First-principles data

La₄Au₃Ag [Pm], cadmium-for-silver substitution (CdAg), on 1 of 4 sublattice sites
functional: r2SCAN
substitution energy: 0.08 eV

ordered Ta₀.₈₇₅Nb₀.₁₂₅N [C2], phosphorus-for-nitrogen substitution (PN) (site 4 of 4), on 1 of 24 sublattice sites
functional: r2SCAN
substitution energy: 3.11 eV

Mg₃Zn₅S₅Te₃ [P3m1], gallium-for-zinc substitution (GaZn) (site 5 of 5), on 1 of 15 sublattice sites
functional: r²SCAN+D4
substitution energy: 1.30 eV

CdO [Fm-3m], Bi substituting for Cd, 1 in 16
functional: PBEsol
substitution energy: 0.33 eV

CdHg₂S₂Se [C2], bromine-for-selenium substitution (BrSe), on 1 of 4 sublattice sites
functional: HSE06+D3(BJ)
remark: doubtful: it includes the strain energy of another functional's geometry
substitution energy: 0.65 eV

LaScTl₂Se₄ [P2/m], tin-for-scandium substitution (SnSc), on 1 of 4 sublattice sites
functional: optB86b-vdW
remark: doubtful: it includes the strain energy of another functional's geometry
substitution energy: 3.51 eV

InAl₅P₄Sb₂ [P1], arsenic-for-phosphorus substitution (AsP) (site 2 of 4), on 1 of 12 sublattice sites
functional: HSE06
remark: doubtful: it includes the strain energy of another functional's geometry
substitution energy: 0.04 eV

M-type GdTaO₄ [C2/c], rhodium-for-tantalum substitution (RhTa), on 1 of 4 sublattice sites
functional: PBEsol
substitution energy: 9.40 eV

Bi2Fe4O9 [Pbam], Cl substituting for O (site 1 of 4), 1 in 18
functional: r²SCAN+rVV10
remark: not the ground state; doubtful: it includes the strain energy of another functional's geometry
substitution energy: 0.96 eV

NiBiTe [Pmn2₁], copper-for-nickel substitution (CuNi), on 1 of 8 sublattice sites
functional: optB86b-vdW
remark: doubtful: it includes the strain energy of another functional's geometry
substitution energy: 0.48 eV

RbAuI₄O₁₂ [C2], tin-for-iodine substitution (SnI) (site 1 of 2), on 1 of 8 sublattice sites
functional: HSE06
remark: doubtful: it includes the strain energy of another functional's geometry
substitution energy: -0.88 eV

Cu₂ZnSiSe₄ [Pmn2₁], gallium-for-zinc substitution (GaZn), on 1 of 4 sublattice sites
functional: PBEsol
substitution energy: 1.09 eV

TaS2, As substituting for S in a sheet, 1 in 24
functional: HSE06
remark: doubtful: the cells may differ in a second way, such as a distortion that only some of them made, so their differences needn't come from the stated change
substitution energy: 1.13 eV

NaTlS₃ [Cm], phosphorus-for-sulfur substitution (PS) (next to 2 S), on 1 of 18 sublattice sites
functional: HSE06
remark: doubtful: it includes the strain energy of another functional's geometry
substitution energy: -0.01 eV

Hf5S8 [R-3m], Br substituting for S (3-fold site), 1 in 16
functional: MACE-MPA-0 (machine-learned potential)
substitution energy: 0.57 eV

CoSi [P2₁/c], iridium-for-cobalt substitution (IrCo), on 1 of 16 sublattice sites
functional: HSE06
remark: doubtful: it includes the strain energy of another functional's geometry
substitution energy: -0.64 eV